amorphous InGaZnO4 (cooled at 270 K/ps), O atom (bonded to 1 In and 2 Ga; 3.46 Å from the defect) at interstitial H (charge +1; as a hydroxyl; nearest metals Ga at 2.3 Å, Ga at 2.5 Å, In at 3.2 Å, Ga at 3.4 Å and In at 3.5 Å)
functional: r²SCAN
remark: not checked against measurements; a learned potential made the glass; includes a lasting rearrangement of the glass; without the cell's charged background, about 0.2 eV higher per unit of positive charge; with the core hole its sign may differ
initial-state ΔBE(O 1s) vs. the O mean in the defect-free film: 0.27 eV
ΔEB(O 1s, initial state) with respect to the same site in the defect-free cell: 0.38 eV